First-principles data

| crystal | space group | case | theory | result |
|---|---|---|---|---|
| Zr₃Ti₃Ge₂P | P6̄2m | - | PET-OMat-S (machine-learned potential) | volume 18 Å3/atom |
| MgGeSe₂ | R3̄m | - | PBEsol | lowest optical phonon frequency at Γ (imaginary shown as negative) 69.49 1/cm |
| CrTe2 | Pa-3 | - | PBEsol | E_form -0.1 eV atom⁻¹ |
| KBa₂PO | P4/mmm | - | BLYP+D3 | volume 29 Å3/atom |
| CdSnSe₂ | P4/mmm | cell parameters taken from PbSnSe₂ | HSE06 | computed bandgap energy 0.0 eV |
| Mg₂Ga | P4/nmm | - | LDA | computed bandgap energy 0.0 eV |
| MgIr₃ | Imm2 | - | PET-OMat-S (machine-learned potential) | volume 15 Å3/atom |
| NaInGa₂S₄ | I4/m | - | LDA | volume 22 Å3/atom |
| CsKSe | P4/nmm | - | PET-OMAD-S (machine-learned potential) | elastic stiffness c44 6.22 GPa; isotropic Poisson ratio (VRH) 0.313; longitudinal wave velocity of the polycrystalline aggregate 2.582 km/s; polycrystalline shear wave velocity 1.347 km/s; Debye temperature (elastic) 133.2 K |
| half-Heusler ScPdSb | F-43m | - | PET-OMat-S (machine-learned potential) | volume 22 Å3/atom |
| Nb₅In | P4/mmm | (001) biaxial strain, ε = +1.2% | HSE06 | lowest optical phonon frequency at Γ (imaginary shown as negative) 91.08 1/cm |
| NaAgSeTe₂ | C2/c | - | r2SCAN | frequency of the highest optical mode at Γ in the computed cell 186.0 1/cm |